Simulation summary

ScURe4 (space group P63mc) by DFT (PBEsol) (remark: doubtful: the cell and its end members may not have kept one structure) -> excess enthalpy over a mechanical mixture of P63/mmc URe2 and P63/mmc ScRe2 93.28 meV/atom